PtAl intermetallic (#198), free-standing (111) slab, 1.13 nm thick,, 16 at. layers, dissimilar faces, top Pt-term. and cut 0.87 Å above next Al layer, T = 300 K, I ∥ [10-1], atomic-sphere-projected
functional: DFT-r2SCAN
proportion of the total ballistic conductance G_bal in atomic plane 13 from the top (a plane of platinum): 5.5 %
proportion of the total ballistic conductance G_bal in atomic plane 14 from the top (a plane of aluminum): 2.8 %
proportion of the total ballistic conductance G_bal in atomic plane 15 from the top (a plane of platinum): 17.6 %
proportion of the total ballistic conductance G_bal in atomic plane 16 from the top (a plane of aluminum): 1.6 %

NiAl intermetallic (#221), free-standing (100) slab, 1.29 nm thick,, 9 atomic layers, Al-terminated on both sides, ordered H adlayer of 6.1 atoms/nm² on the top surface, T = 300 K, transport along [010], projected onto atomic spheres
functional: DFT-r2SCAN
relative contribution of adsorbed hydrogen to the ballistic conductance: 0.2 %
proportion of the total ballistic conductance G_bal in atomic plane 1 from the top (a plane of aluminum): 2.7 %
proportion of the total ballistic conductance G_bal in atomic plane 2 from the top (a plane of nickel): 23.4 %
proportion of the total ballistic conductance G_bal in atomic plane 3 from the top (a plane of aluminum): 2.2 %
proportion of the total ballistic conductance G_bal in atomic plane 4 from the top (a plane of nickel): 24.4 %
proportion of the total ballistic conductance G_bal in atomic plane 5 from the top (a plane of aluminum): 2.1 %

Mo (Im-3m), free-standing 3.94 nm thick (100) film, 25 atomic layers, 300 K, current along [001], by projection on atomic spheres
functional: DFT-r2SCAN
proportion of the total ballistic conductance G_bal in atomic plane 1, counting from the top: 10.2 %
proportion of the total ballistic conductance G_bal in atomic plane 2, counting from the top: 2.5 %
proportion of the total ballistic conductance G_bal in atomic plane 3, counting from the top: 4.4 %
proportion of the total ballistic conductance G_bal in atomic plane 4, counting from the top: 2.8 %
proportion of the total ballistic conductance G_bal in atomic plane 5, counting from the top: 3.7 %
proportion of the total ballistic conductance G_bal in atomic plane 6, counting from the top: 3.1 %

MoP (molybdenum phosphide) (#187), free-standing (11-20) slab, 0.49 nm thick,, 3 monolayers, 300 K, transport along [0001], projected onto atomic spheres
functional: DFT-r2SCAN
relative contribution of atomic layer 1 from the top (molybdenum and phosphorus) to the ballistic conductance: 25.4 %
relative contribution of atomic layer 2 from the top (molybdenum and phosphorus) to the ballistic conductance: 49.2 %